Computed values

With HSE06, we obtain for the (001) surface of FeI2 in C2/m (ending in I over Fe, from the bulk band edges) a surface IP of 6.6 eV.